* Mn-Ni-Ga compound MnNi6Ga in No. 123, -1.6% uniaxial strain parallel to [001]: PBEsol a 3.549 angstrom, c 6.875 angstrom, crystal density 9.145 g/cc, nearest-neighbor distance averaged over all atoms 2.466 angstrom, minimum first-shell distance around Ni 2.462 angstrom, maximum distance from Ni to its first-shell neighbors 2.509 angstrom
* Pt-Rh-Al compound PtRh3Al4 in No. 229, lattice parameters set to PtNi3Al4 values: MACE-MPA-0 (machine-learned potential) longitudinal sound speed in the polycrystalline material 6.571 km s⁻¹, transverse acoustic velocity vT in polycrystalline form 3.234 km s⁻¹, elastic Debye temperature θD 462.2 K
* Lu2C in P-3m1, on the lattice of Sc2C: rMS-RPBEl DOS within ~0.2 eV of EF 0.668 states/eV per atom, average Fermi velocity 2.308 10⁵ m/s
* Ge1 Pt4 Si2 Sn1 Zr4 in No. 6, -1.2% uniaxial strain parallel to [001]: PET-OMAD-S (machine-learned potential) cell volume per atom 19.4 Å³/atom